DFT results

Formula, Space group, Case, Functional, Result, experiment
WTiO4, No. 47, -, r²SCAN, lattice parameter a 2.859 Å; unit cell dimension b 6.760 Å; c-axis length 6.774 Å; density 7.501 g/cm3; average nearest-neighbor distance 1.967 Å; average distance between Ti and its 6 nearest neighbours 1.989 Å, -
MgZn2O3, No. 164, "silver-for-magnesium substitution (Ag_Mg), +3% equibiaxial strain in (0001) ∥ cubic {111}, replacing 1 in every 4", GGA-PBEsol, lattice parameter a 3.102 Å; c-axis length 7.268 Å; mean dopant-site bond length (CN = 6) 2.278 Å; volumetric strain based on volume per atom 1.310 %, -
MgGa2O4, I41/amd, "Ge substituting for Ga, 1 in 8", GGA-PBE, lattice parameter a 6.013 Å; c-axis length 8.508 Å; mean dopant-site bond length (CN = 6) 2.039 Å; volumetric strain based on volume per atom 1.712 %, -
ScAl3N4, Pm-3m, "O substituting for N (next to 6 Al), 6.25% O", GGA-PBE, lattice parameter a 4.224 Å; mean dopant-site bond length (CN = 6) 2.183 Å; volumetric strain based on volume per atom 0.333 %, -
ordered Sn0.25Ge0.75O2, No. 65, -, GGA-PBE, lattice parameter a 6.419 Å; unit cell dimension b 6.513 Å; c-axis length 5.999 Å, -
AlB3N4, No. 6, -, rev-vdW-DF2, lattice parameter a 4.471 Å; unit cell dimension b 2.631 Å; c-axis length 5.221 Å, -
pyrite-type AuSb2, -, "arsenic-for-antimony substitution (As_Sb), 1 in every 16 substituted", GGA-PBE, lattice parameter a 6.752 Å; mean dopant-site bond length (CN = 4) 2.718 Å; volumetric strain based on volume per atom -1.240 %, -
SiO2, C2, "Al substituting for Si (site 3 of 3), 1 in 8", GGA-PBE, lattice parameter a 7.656 Å; unit cell dimension b 12.32 Å; c-axis length 5.043 Å; mean dopant-site bond length (CN = 4) 1.756 Å; volumetric strain based on volume per atom 3.177 %, -
K2RuMoO6, P4/mmm, -, GGA-PBE, lattice parameter a 3.932 Å; c-axis length 7.862 Å, -
t-BaSnF4, -, -, r²SCAN+D3(BJ), lattice parameter a 4.321 Å, "a = 4.344, c = 11.232 Å (tetragonal, powder, precipitated and leached in water, crystallites about 14 by 46 nm, X-ray diffraction)"
NiO, No. 166, "antimony-for-nickel substitution (Sb_Ni), 1 in every 14 substituted", GGA-PBEsol, lattice parameter a 2.972 Å; c-axis length 7.200 Å; volumetric strain based on volume per atom 4.996 %, -
WMoAl10, P312, "Si substituting for Al (site 4 of 5), 1 in 40", GGA-PBEsol, lattice parameter a 4.871 Å; c-axis length 8.816 Å; mean dopant-site bond length (CN = 12) 2.765 Å; volumetric strain based on volume per atom -0.371 %, -